According to hybrid DFT (HSE06), monoclinic InSrNaO<sub>3</sub> (space group #12) has a net spin moment of 0.00 μ_B/atom. At the DFT (r2SCAN) level, monoclinic GaLiTeS (space group #9) shows a net spin moment of 0.00 μ_B/atom. At the r2SCAN+rVV10 level, trigonal PbTlAs (space group #164) shows a net spin moment of 0.00 μ_B/atom. According to r2SCAN+rVV10, rhombohedral ZrGa<sub>2</sub>ZnN<sub>4</sub> (space group #160) has a net spin moment of 0.00 μ_B/atom. At the r2SCAN+rVV10 level, tetragonal GaPbI<sub>5</sub> (space group #82) shows a net spin moment of 0.00 μ_B/atom. According to DFT (r2SCAN), trigonal AlCaLi<sub>6</sub>Si (space group #156) has a net spin moment of 0.00 μ_B/atom. At the DFT (r2SCAN) level, rhombohedral PdIrLi<sub>3</sub> (space group #166) shows a net spin moment of 0.00 μ_B/atom. According to vdW-DF-cx, rhombohedral BiAs (space group #160) has a net spin moment of 0.00 μ_B/atom.